Computed values

Calculations on Mg2S5SeZn4 in P1, no. 1 with DFT (r2SCAN) yield a ΔE_f of -1.17 eV atom⁻¹.